{"formula": "Au3Ni4In2", "sg": "C2/m", "case": "+2% (001) biaxial strain", "xc": "r2SCAN", "volume per atom [Å^3/atom]": 15}